compound, symmetry, case, theory, remark, result
bare Ir(111) surface, -, "C atom (in C14H17Ru; bonded to 3 C and Ru) of reacted Ru(EtCp)2 (split into C14H17Ru (on Ir) and H (on Ir)), θ = 0.98 nm⁻²", RPBE ΔSCF on r2SCAN+rVV10 geometries, not checked against measurements; other products may be lower, "core-level C 1s binding-energy shift (relative to C bonded to 3 C and Ru in gaseous Ru(EtCp)2, after adding the adsorbate-free surface's work function) 0.20 eV"
F-doped silicon oxide (SiOF) with 7 at.% F (amorphous Si36F8O68 model), -, "one He atom, deepest energy well in a single cell, centered 3.16 Å from the closest atom of the undisturbed matrix, with a closest contact of 3.16 Å between He and O", rev-vdW-DF2 on r2SCAN+rVV10 geometries, not checked against measurements; the glass is a bond-switching model, "solution energy (relative to the free gas, negative if bound) -0.06 eV"
amorphous InGaZnO4, -, "O atom (neighbours Ga at 1.84 Å (which has 4 O), Ga at 1.87 Å (5 O), In at 2.09 Å (5 O); 2.75 Å from the defect) at an O vacancy holding one H (charge +1; as H on metal; the missing O was bonded to 1 In, 1 Ga and 1 Zn; nearest metals Ga at 2.0 Å, In at 2.3 Å, Zn at 2.5 Å, Ga at 2.8 Å and Ga at 3.2 Å)", r2SCAN, "not checked against measurements; a learned potential made the glass; without the cell's charged background, about 0.2 eV higher per unit of positive charge; with the core hole its sign may differ", initial-state contribution to the O 1s binding energy shift from the average over O atoms in the defect-free film 0.23 eV; defect-induced initial-state shift in the O 1s binding energy of the same atom 0.37 eV
α-cristobalite SiO2(101) slab terminated by 4.9 single Si–OH groups per nm² of surface, -, "etch step (*O)SiF3 + H2S(g) → *OH + SiF3(SH)(g) (H2S breaking the last Si-O back bond; once the site has reacted with 2 HF), in-plane cell area of 1.63 nm²", HSE06-D3(BJ)//r2SCAN+rVV10 with a ωB97M-V cluster correction, r2SCAN+rVV10 missed its lab check on barriers, "energy barrier from the adsorbed reactants to the transition state 2.06 eV; ETS (relative to separated reactants) 1.57 eV; backward activation energy Ea,b (adsorbed products as reference) 1.29 eV"
substitutional P atom in the top layer of Mo(111), -, -, r2SCAN+rVV10 on rescaled rev-vdW-DF2 geometries, the same calculation in rev-vdW-DF2 missed its lab check on pure metals, "substitution energy of P for Mo (P referenced to gas-phase PH3 minus 3/2 H2, Mo to solid Mo) -2.54 eV; energy of segregation from the corresponding site 5.2 Å deep to this site (negative if favorable) -2.79 eV"
"HfO2:Ba (Pca2₁, 9.38% cation-site substitution, 4.69% of O sites vacant for charge balance)", -, "zero stress, single Hf29Ba3O61 SQS, single domain, axis 1 ∥ long axis, axis 3 ∥ P (fluorite reference)", HSE06, not checked against measurements; a more distorted form of the stress-free polar phase is lower, e33 -1.92 C/m2; e31 -2.39 C/m2; e32 -1.97 C/m2; e15 -0.42 C/m2; e24 0.24 C/m2
layer of SiO2 on top of Si3N4, -, "Si dangling bond (backed by two N and one O) (charge +1; 1.9 Å into the amorphous Si3N4 from the interface; nearest its centre are Si at 0.0 Å, O at 1.6 Å and N at 1.7 Å) in a stack", PBEsol on HSE06 geometries, atoms' shifts narrowly missed their lab check; one small model of the interface, "defect-induced initial-state ΔEB(Si 2p) for one atom at a distance of 2.6 Å from the defect center 1.02 eV; defect-induced initial-state ΔEB(N 1s) for one atom at a distance of 2.8 Å from the defect center 0.86 eV; defect-induced ΔEB(Si 2p) (initial state, one atom 2.8 Å from the defect center, lower of 2 distinct values there) 0.67 eV; defect-induced Si 2p XPS binding energy shift in the initial-state approximation for the one atom of the higher-valued of 2 types located 2.8 Å from the center of the defect 0.85 eV; defect-induced initial-state ΔEB(Si 2p) for one atom at a distance of 2.9 Å from the defect center 0.80 eV; defect-induced ΔEB(N 1s) (initial state, one atom 3.1 Å from the defect center, lower of 2 distinct values there) 0.58 eV"
cyclic surface species [C(C(CH2)(CH3))CHCHC(CH2)CHCH] on Ru(0001), -, -, rev-vdW-DF2, this method missed its lab check, formation energy relative to CH4(g) and H2(g) 6.41 eV
Rh_W in a-W4N, -, "mean across local environments, one per site", RPBE on r2SCAN geometries, not checked against measurements; a learned potential made the glass, substitutional formation energy referenced to bulk Rh and bulk W -0.24 eV
"H-terminated Si(100)-(2×1), one H per dimer atom", -, "etch step (*O)2(*SiH)SiH + HCl(g) → (*O)2SiHCl + *SiH2 (HCl breaking the Si-Si dimer bond; O inserted in two of its back bonds), cell area 1.18 nm²", rev-vdW-DF2//r2SCAN+rVV10, r2SCAN+rVV10 missed its lab check on barriers, "intrinsic activation energy (relative to the adsorbed reactant) 1.12 eV; ETS relative to the separated reactants 1.00 eV; transition-state energy relative to the final state, ETS − EFS 2.43 eV; overall activation barrier (maximum energy increase from any state to a subsequent one) 1.12 eV"
bare TiN(100) slab, -, "reaction Mo(cht)(CO)3 → C10H7MoO3* + H* (by C-H scission, on the surface's metal atoms; Mo(cht)(CO)3 = tricarbonyl(cycloheptatriene)molybdenum) at a full inhibitor layer of butanethiol (bound by BuSH → C4H9S* + ½ H2; 5.6 per nm²), less one molecule per cell,, at a gas pressure of 10 Pa, in a 1.78 nm² simulation cell", transition-state theory on optB88-vdW//r2SCAN+rVV10, "not checked against measurements; from a constrained structure, not a true saddle; the inhibitors move aside, over an unknown barrier; the reference layer relaxed to a lower form; with estimated vibrations", "log10 k_fwd (k_fwd in s⁻¹, adsorbed reactant) at 250 °C -21.3"
Ag, "Fm-3m, no. 225", "adsorbed atomic Cl on the (111) surface, vicinal (332) face without reconstruction, 13.2 Å terraces separated by close-packed B ledges (triangular microfacets), one Cl per 8.6 Å of ledge, occupying an fcc hollow at the centre of the terrace and bonding to 3 terrace Ag", PBEsol, converged only to about 0.04 eV, work function minus that of the bare surface 0.14 eV